First-principles data

beta-Ga₂O₃ (010) (clean surface), surface Ga atom (bonded to 5 O; 1.7 Å below the adsorbate-free surface's top heavy atom) beside reacted AlMe3 (split into C2H6Al (on Ga and O) and CH3 (on Ga)), at a coverage of 0.73/nm²
functional: r2SCAN ΔSCF on r2SCAN+rVV10 geometries
remark: its lab check passed, but had no case like this; the surface is metastable, as it has a lower form; other products may be lower
core-level Ga 2p3/2 binding-energy shift (relative to the substrate's own line): 0.45 eV
initial-state part of the Ga 2p3/2 shift (relative to the substrate's own line): 0.49 eV
final-state (screening) part of the Ga 2p3/2 shift (relative to the substrate's own line): -0.04 eV